First-principles data

r²SCAN run on Co4Se7S [R3] (remark: doubtful: the cells may be in different spin or electronic states, so their differences needn't come from the stated change) finished: alloy formation enthalpy from the Pa-3 parent compounds CoS₂ and CoSe₂ = 23.62 meV/atom